Simulation summary

| compound | system | method | remark | result |
|---|---|---|---|---|
| amorphous 2:1:3 indium-gallium-zinc oxide | Ga atom (bonded to 4 O at 1.84 to 1.90 Å), defect-free, quenched sample 2 | HSE06 on r2SCAN geometries | such values missed their lab check; a learned potential made the glass | ⁷¹Ga QCC (C_Q) -8.6 MHz |
| amorphous 5:1:6 indium-gallium-zinc oxide | Ga atom (bonded to 4 O at 1.80 to 1.85 Å), defect-free, quenched sample 2 | HSE06 on r2SCAN geometries | such values missed their lab check; a learned potential made the glass | ⁷¹Ga QCC (C_Q) 10.6 MHz |
| amorphous 5:1:3 indium-gallium-zinc oxide | Ga atom (bonded to 4 O; 3.57 Å from the defect) at an O vacancy holding one H (charge -1; as H on metal; the missing O was bonded to 2 In, 1 Ga and 1 Zn; nearest metals In at 1.8 Å, In at 1.9 Å, In at 2.7 Å, In at 3.3 Å and Ga at 3.6 Å) | LAK on r2SCAN geometries | such values missed their lab check; a learned potential made the glass; it may ionize in a larger cell; metals trap two of the electrons, and in HSE06 such forms are almost never as stable as charge +1 | ⁷¹Ga QCC (C_Q) 14.0 MHz |
| amorphous 1:2:1 indium-gallium-zinc oxide | Ga atom (bonded to 5 O; to 4 O without the defect; 2.43 Å from the defect) at interstitial H (charge -1; as a hydroxyl; nearest metals Ga at 2.4 Å, In at 2.5 Å, Ga at 3.0 Å, In at 3.3 Å and Ga at 3.3 Å) | HSE06 on r2SCAN geometries | such values missed their lab check; a learned potential made the glass; metals trap two of the electrons, and in HSE06 such forms are almost never as stable as charge +1; includes a lasting rearrangement of the glass | ⁷¹Ga QCC (C_Q) -9.3 MHz |
| amorphous InGaZnO4 of low density (4.75 g/cm³) | Ga atom (bonded to 4 O; 3.79 Å from the defect) at interstitial H (charge -1; as a hydroxyl; nearest metals Zn at 2.4 Å, Zn at 2.4 Å, Zn at 2.5 Å, Zn at 2.5 Å and Ga at 2.6 Å) | LAK on r2SCAN geometries | such values missed their lab check; a learned potential made the glass; it may ionize in a larger cell; metals trap two of the electrons, and in HSE06 such forms are almost never as stable as charge +1; the sign means little, as η is near 1 | ⁷¹Ga QCC (C_Q) -13.9 MHz |
| Ga2O3 (amorphous) | Ga atom (bonded to 4 O; 3.30 Å from the defect) at an O vacancy (charge 0; the missing O was bonded to 3 Ga; nearest metals Ga at 1.5 Å, Ga at 1.6 Å, Ga at 2.5 Å, Ga at 3.3 Å and Ga at 3.3 Å) | LAK on r2SCAN geometries | such values missed their lab check; a learned potential made the glass; the sign means little, as η is near 1 | ⁷¹Ga QCC (C_Q) 10.7 MHz |
| amorphous Ga-Zn mixed oxide with a molar Ga-to-Zn ratio of 1:1 | Ga atom (bonded to 4 O at 1.81 to 1.90 Å), defect-free, quenched sample 2 | HSE06 on r2SCAN geometries | such values missed their lab check; a learned potential made the glass | ⁷¹Ga QCC (C_Q) 25.4 MHz |
| amorphous 2:1:1 indium-gallium-zinc oxide | Ga atom (bonded to 4 O at 1.83 to 1.92 Å), defect-free, quenched sample 3 | r²SCAN | such values missed their lab check; a learned potential made the glass | ⁷¹Ga QCC (C_Q) -18.0 MHz; EFG tensor asymmetry 0.85 |
| amorphous In-Ga oxide (In:Ga = 3:1) | Ga atom (bonded to 4 O; to 5 O without the defect; 2.81 Å from the defect) at interstitial H (charge +1; as a hydroxyl; nearest metals In at 2.6 Å, In at 2.6 Å, Ga at 2.8 Å, In at 2.8 Å and In at 3.2 Å) | r²SCAN | such values missed their lab check; a learned potential made the glass; includes a lasting rearrangement of the glass | ⁷¹Ga QCC (C_Q) 26.4 MHz; EFG tensor asymmetry 0.19 |
| amorphous 3:1:2 indium-gallium-zinc oxide | Ga atom (bonded to 4 O; 3.08 Å from the defect) at interstitial H (charge +1; as a hydroxyl; nearest metals In at 2.6 Å, In at 2.7 Å, Ga at 2.9 Å, In at 3.0 Å and Ga at 3.1 Å) | HSE06 on r2SCAN geometries | such values missed their lab check; a learned potential made the glass | ⁷¹Ga QCC (C_Q) -20.6 MHz |
| amorphous 1:3:6 indium-gallium-zinc oxide | Ga atom (bonded to 5 O; 3.55 Å from the defect) at interstitial H (charge +1; as a hydroxyl; nearest metals Zn at 2.5 Å, In at 2.5 Å, Zn at 2.8 Å, In at 2.8 Å and Zn at 2.8 Å) | r²SCAN | such values missed their lab check; a learned potential made the glass | ⁷¹Ga QCC (C_Q) 20.3 MHz; EFG tensor asymmetry 0.20 |
| amorphous Ga-Zn mixed oxide with a molar Ga-to-Zn ratio of 5:1 | Ga atom (bonded to 5 O; to 4 O without the defect; 2.88 Å from the defect) at interstitial H (charge -1; as a hydroxyl; nearest metals Ga at 2.3 Å, Ga at 2.4 Å, Ga at 2.4 Å, Ga at 2.9 Å and Ga at 3.0 Å) | r²SCAN | such values missed their lab check; a learned potential made the glass; metals trap two of the electrons, and in HSE06 such forms are almost never as stable as charge +1 | ⁷¹Ga QCC (C_Q) -8.7 MHz; EFG tensor asymmetry 0.87 |